DFT results

TiGa2Al (I-4m2) by PBEsol => resistivity ρ at 300 K 11.0 micro-ohm cm
Mo2NiB2 (Immm) by r2SCAN => resistivity ρ at 300 K 24.0 micro-ohm cm [experimental value: resistivity 41.5 μΩ cm]
HfZrSi2As2 (P4mm) by r2SCAN => resistivity ρ at 300 K 19.2 micro-ohm cm
ZrAuGa (P63mc) by r2SCAN => resistivity ρ at 300 K 51.8 micro-ohm cm
Ti3GaN2 (P63/mmc) by r2SCAN => resistivity ρ at 300 K 84.4 micro-ohm cm
L21 Ni2ZnGe by r2SCAN => resistivity ρ at 300 K 14.8 micro-ohm cm
BaCaMgAu2 (I-4m2) by r2SCAN => resistivity ρ at 300 K 36.7 micro-ohm cm
SrC6 (R-3m) by r2SCAN => resistivity ρ at 300 K 14.4 micro-ohm cm
ScNiCuZn (F-43m) by r2SCAN => resistivity ρ at 300 K 21.6 micro-ohm cm
Nb4C2PS (P-6m2) by PBEsol => resistivity ρ at 300 K 31.8 micro-ohm cm
TiPtSi (P63mc) by r2SCAN (remark: doubtful) => resistivity ρ at 300 K 53.6 micro-ohm cm
HfVCS (P-6m2) by r2SCAN => resistivity ρ at 300 K 65.1 micro-ohm cm
AuPd2In (P4/mmm) by PBEsol => resistivity ρ at 300 K 9.1 micro-ohm cm
Hf3TaN4 (Pmm2), uniaxial [100] strain of +1.5% by r2SCAN => resistivity ρ at 300 K 25.2 micro-ohm cm
LaZrPd2Sb2 (P-3m1) by PBEsol => resistivity ρ at 300 K 97.2 micro-ohm cm
VMoC2 (R3m) by PBEsol => resistivity ρ at 300 K 20.2 micro-ohm cm